Compound	System	Theory	Remark	IR intensity per cell with the field normal to the surface [km/mol]
amorphous SiO2 with 4.1 OH per nm²	band of the rock of CH3 bonded to N (mixed with the rock of CH3 bonded to C; the lower in wavenumber of 2 such; 3 modes per cell) at the reacting site before the step O-H* + (O)2Hf(NEtMe)2* → (O)3Hf(NEtMe)* + HNEtMe (earlier: Hf(NEtMe)4 binds at O-H and loses NEtMe as HNEtMe, then the grafted group loses NEtMe as HNEtMe to another O-H), 1.5 nm² cell	rev-vdW-DF2	not checked against measurements; one small patch, and a learned potential made the glass	5.5
InGaZnO4 (amorphous, surface OH: 6.9 nm⁻²)	band of the bend of OH bonded to two Zn (one mode per cell) at the reacting site after the step O-H* + WF6 → O-WF5* + HF, supercell cross-section 1.2 nm²	r²SCAN+rVV10	not checked against measurements; one small patch, and a learned potential made the glass; the product may have lower forms	0.2